Computed values

Compound & Space group & Case & Method & Remark & Result \\
\hline
amorphous InGaZnO$_4$ & - & O atom (bonded to 1 In and 3 Zn; 3.56 Å from the defect) at interstitial H (charge -1; as a hydroxyl; nearest metals Ga at 2.7 Å, In at 2.8 Å, In at 2.8 Å, Zn at 2.9 Å and In at 2.9 Å) & LAK on r2SCAN geometries & such values missed their lab check; a learned potential made the glass; it may ionize in a larger cell; metals trap two of the electrons, and in HSE06 such forms are almost never as stable as charge +1 & oxygen-17 quadrupolar coupling C_Q -1.08 MHz \\
α-quartz SiO2 & P3221 & Hf on Si's site next to P on Si's site, charge +1 & r2SCAN & - & net Bader charge of one oxygen atom located 0.6 Å from the centre of the defect -1.45 e; net Bader charge of one oxygen atom located 2.3 Å from the centre of the defect -1.58 e; Bader charge on a single O atom at 2.6 Å from the defect centre, the lower of 2 distinct values there -1.57 e; q$_{Bader}$(O) for one atom 2.6 Å from the defect center (higher of 2 distinct values at this distance) -1.42 e; Bader charge on a single O atom at 2.9 Å from the defect centre, the lower of 2 distinct values there -1.58 e; q$_{Bader}$(O) for one atom 2.9 Å from the defect center (higher of 2 distinct values at this distance) -1.42 e \\
initially bare Ru(0001), then modified (added Cl: 4.0 per nm²) & - & recoil ejection of Cl from the surface, kick along the outward normal to the Cl atom, which has 3 Cl-Ru bonds to the surface and is outermost, 0.76 nm² cell at 0 K, one trajectory after a recoil of 4.087 eV & r2SCAN molecular dynamics & - & outward normal displacement of Cl at t = 12.94 fs 0.59 Å; outward normal displacement of Cl at t = 24.23 fs 1.03 Å; outward normal displacement of Cl at t = 40.61 fs 1.56 Å; outward normal displacement of Cl at t = 61.39 fs 2.09 Å; outward normal displacement of Cl at t = 82.69 fs 2.53 Å \\
monoclinic hafnium oxide & P2$_1$/c & nitrogen dopant on an oxygen site, O site with 3 Hf ligands, mean bond length 2.08 Å, net spin moment 0 μB when the charge is +1 and 1 μB when it is 0 & DD-r2SCAN & one charge is never the lowest (negative U); a lower electronic state was found; such values missed their lab check & E$_{em}$^vert (e⁻ capture, initial q = +1) 0.31 eV \\
H-covered Si(001)-2×1 with rebonded SB steps & - & reaction Ge2H6(g) + H* → GeH3* + GeH4(g) (exchange with a surface group; the molecule's Ge atom gives one of its own H atoms to the leaving group, and takes the surface's) at a surface Si atom that is rebonded to a step, 4.73 nm² cell & r2SCAN+rVV10 & the saddle covers only part of the step & zero-point correction to E$_a$ from the adsorbed state -0.08 eV; ΔZPE of the transition state relative to the separated reactants -0.07 eV \\